Calculated properties

Q: What does r²SCAN+rVV10 give for interstitial Mg in h-BN (P63/mmc) (remark: this charge state isn't settled)?
A: The Bader charge of the Mg atom in charge state -1 is 1.63 e.

Q: What does r²SCAN+rVV10 give for Mg on Mo's site in 2H-MoSe2 (P63/mmc)?
A: The Bader charge of the Mg atom in charge state 0 is 1.67 e, the Bader charge of the Mg atom in charge state -1 is 1.67 e and the Bader charge of the Mg atom in charge state -2 is 1.67 e.

Task: estimate the DFT (r2SCAN) result for a Mg substitutional on B in c-boron monophosphide (remark: this charge state isn't settled).
Answer: Bader charge of the Mg atom in charge state +1 1.58 e

Q: What does r²SCAN+rVV10 give for a neutral Mg atom on Ga's site in −3.0% biaxially strained clean GaN(10-10) (lateral cell area of 1.24 nm²)?
A: The Bader charge of the Mg atom (in the top atomic layer) is 1.71 e, the Bader charge of the Mg atom (in the second atomic layer) is 1.69 e, the Bader charge of the Mg atom (in the third atomic layer) is 1.69 e, the Bader charge of the Mg atom (in the fourth atomic layer) is 1.69 e and the Bader charge of the Mg atom (in the sixth atomic layer) is 1.69 e.

Q: What does r²SCAN+rVV10 give for a top Mg atom (originally bonded to 5 Cl) carrying 1 H (the surface has 1 Cl fewer) on MgCl2(10-14) (A = 1.56 nm² per surface cell)?
A: The atoms-in-molecules (AIM) Bader charge of Mg is 1.72 e, the outward displacement of the Mg atom is -0.04 Å, the bond length from the Mg atom to its nearest bonded surface atom is 2.39 Å and the remaining surface coordination of the Mg atom, ligands excluded is 4.

Task: estimate the r²SCAN+rVV10 result for Mg in an interstitial position in γ-indium(II) selenide.
Answer: Bader charge of the Mg atom in charge state +2 1.68 e

Q: What does r²SCAN+rVV10 give for a top Mg atom (originally bonded to 5 F) carrying 2 Cl (the surface has 2 F fewer) on MgF2(110) (A = 1.58 nm² per surface cell) (remark: a state may be metastable)?
A: The atoms-in-molecules (AIM) Bader charge of Mg is 1.78 e, the total net charge on the ligands (Bader) is -1.68 e, the outward displacement of the Mg atom is 0.11 Å, the bond length from the Mg atom to its nearest bonded surface atom is 1.94 Å and the remaining surface coordination of the Mg atom, ligands excluded is 4.

Q: What does DFT (r2SCAN) give for a Mg substitutional on W in tungstia (P21/c, monoclinic) (remark: this charge state isn't settled)?
A: The Bader charge of the Mg atom in charge state +2 is 1.77 e, the Bader charge of the Mg atom in charge state +1 is 1.77 e, the Bader charge of the Mg atom in charge state -1 is 1.78 e and the Bader charge of the Mg atom in charge state -4 is 1.77 e.